crystal	symmetry	case	method	remark	result	experiment
tetragonal Au5AgPd2Hf4	I4mm	ordered, space group I4mm, 10% unlike pairs	r2SCAN	-	DOS near EF (about ±0.4 eV) 0.302 states/eV per atom; energy difference ΔE with respect to the I4mm arrangement having 40% dissimilar-atom pairs 6.782 meV per atom	-
rhombohedral LaRbSe2	R-3m	at the lattice parameters of RbLaS2	LMBJ	-	hole effective mass mh* harmonically averaged over directions 0.816 m0	-
tetragonal CoIrMo2	P4/mmm	-	r2SCAN	-	formation energy -0.08 eV per atom	-
cubic InCuPdZr	F-43m	-	LDA	-	formation energy -0.55 eV per atom	-
trigonal Mg2PbSeTe2	P3m1	-	HLE17	-	theoretical Eg^dir 2.223 eV	-
InB3P3As	Cm	+0.5% biaxial strain in the (001) plane	r2SCAN	doubtful: the gap is so narrow that the bands may be crossed or inverted	theoretical E_gap 0.14 eV	-
monoclinic Pb4ZnSe2Te3	C2/m	at the lattice parameters of ZnHg4Se2Te3	r2SCAN	-	average nearest-neighbor distance 2.830 angstrom; average of the 6 shortest interatomic distances from the Pb site 3.040 angstrom	-
tetragonal potassium metaniobate	-	+1.8% shear deformation between [110] and [001]	HSE06	-	average nearest-neighbor distance 2.048 angstrom; min. O–1NN distance 1.827 angstrom; d_max from O to its first coordination shell 2.065 angstrom	-
monoclinic Sn4SeS3Te4	Cm	+2.4% shear deformation between [010] and [100]	rev-vdW-DF2	-	DOS near EF (about ±0.4 eV) 0.351 states/eV per atom; E(ε) − E(0) 0.452 meV per atom; shear stress 0.215 GPa	-
scheelite-type lead(II) tungstate	-	uniaxial strain ∥ [001]: +1%, transverse dimensions constant	HSEsol	-	theoretical E_gap 4.49 eV	unstrained PbWO4 (scheelite, I41/a): band gap 3.9 eV
trigonal Ti2WNb3C6	P-3m1	-	HSE06	-	theoretical E_gap 0.00 eV	-
triclinic Cu3Na3As2Se2S6	P1	at the lattice parameters of Na3Cu3P2Se2S6	HLE16	doubtful	effective mass of electrons 0.80 m0	-
VInSbF6	P3	spins parallel	PBEsol+SOC	-	total magnetic moment per atom 0.33 μB/atom	-
tetragonal Si3GeS8	I-42m	-	r²SCAN+D3(BJ)	-	average volume per atom 21.1 Å3/atom	-
monoclinic H3CdSCl3	Pm	-	PET-MAD-S 1.6+D3(BJ) (machine-learned potential)	-	formation energy -0.74 eV per atom	-
rhombohedral NiIrSr2	R3m	-	r2SCAN	-	DOS near EF (about ±0.2 eV) 1.264 states/eV per atom; average electron speed at the Fermi level 2.282 10⁵ m/s	-